GGA-PBEsol gives hexagonal SrPd<sub>5</sub> (#191) (on the lattice of SrCu5) a mean distance to the nearest neighbour of 2.563 Å and a mean distance from the Pd site to its first shell of neighbours of 2.513 Å. GLLB-SC predicts that monoclinic MgZn<sub>3</sub>O<sub>4</sub> (#9) (-3% biaxial strain in the (001) plane, other dimensions held) has a hole mass (harmonic mean over directions) of 1.099 m_e. GGA-PBE gives SiO2 (I41/amd) (-2.4% uniaxial strain along [100]) a lattice constant c of 8.614 Å, a density of 3.807 g/cm³, a mean distance to the nearest neighbour of 1.765 Å, a shortest distance from Si to its first shell of neighbours of 1.762 Å, a longest distance from Si to its first shell of neighbours of 1.804 Å and a mean transverse strain of 0.635 %. When unstrained SiO2 (amorphous, fused quartz fiber) is measured, the density is 2.2 g/cm³. r²SCAN gives SnGe (F-43m) (at 6 GPa) a volume of 26.3 Å³/atom. GGA-PBEsol gives rhombohedral In<sub>6</sub>WO<sub>12</sub> (#148) (+1.5% biaxial strain in the (0001) plane, other dimensions held) a mean distance to the nearest neighbour of 2.038 Å, a shortest distance from W to its first shell of neighbours of 1.939 Å and a longest distance from W to its first shell of neighbours of 1.939 Å. GGA-PBE gives hexagonal SnSiC<sub>2</sub> (#186) (-1.6% biaxial strain in the (0001) plane) a volume of 13.0 Å³/atom. GGA-PBEsol predicts that delafossite LuAgO<sub>2</sub> (+1% uniaxial strain along [11-20]) (remark: without LO-TO splitting) has a top optical phonon of 618 cm-1. LDA predicts that orthorhombic Nb<sub>3</sub>MoRu<sub>5</sub>Co<sub>3</sub> (#25) (-1% uniaxial strain along [001]) has a volume of 13.4 Å³/atom.